Calculated properties

GaIn3Te2Se2 in Cm, nanosheet, 1 layer / DFT (LDA) (remark: doubtful) / ionization potential (IP): 5.71 eV
KO3Br in R3m / HSEsol / calculated VBM–CBM gap: 4.97 eV
Ga3InSe4 in P3m1, Te_Se center (site 4 of 4), 1 in 16 / r2SCAN+D3(BJ) / cell length a: 3.838 Å / unit-cell parameter c: 16.34 Å / mean distance between the dopant and its 3 nearest neighbours: 2.631 Å / relative change in volume per atom: 1.575 %
AlNaCs2H6 in Fm-3m / DFT-PBEsol / calculated VBM–CBM gap: 2.10 eV
Cu2WTi in P4mm / PET-MAD-S 1.6 (machine-learned potential) / average volume per atom: 13.9 Å³ per atom
Sn3GeO8 in Immm, neutral V_Sn center (site 2 of 2), 24-atom cell / DFT-PBEsol / net magnetic moment of the simulation cell (spin only): 3.997 Bohr magnetons / maximum spin magnetic moment on a single atom: 0.624 Bohr magnetons
ZrTi3O8 in Cmmm, neutral Zr-on-Ti antisite (site 2 of 2), 24-atom cell, from the pure elements / PBE+D2 (remark: doubtful: it includes the strain energy of another functional's geometry) / formation enthalpy: -0.64 eV
SnGeBr2I2 in P2/m, nanosheet, 1 layer / rVV10 / cleavage energy Ecl: 0.26 J m⁻²
AlGa2P2As (11-20) surface in P3m1, 9.8 Å film / DFT-PBE / surface energy: 0.72 J m⁻²
FeHf6Sb2 in P-62m / SCAN / density of states within about 0.4 eV of the Fermi energy: 0.755 states/eV per atom
3C-silicon carbide (110) surface, 15.5 Å film, hydrogen-capped / DFT-PBEsol / calculated minimum direct energy gap: 1.582 eV; vs experiment: bulk SiC (cubic, F-43m): smallest direct gap 6.0 eV (300 K)
bcc Fe in Im-3m, (111) surface, 5.6 Å film / optB88-vdW / calculated VBM–CBM gap: 0.00 eV; vs experiment: bulk Fe (Im-3m): band gap 0 eV (a metal, no gap)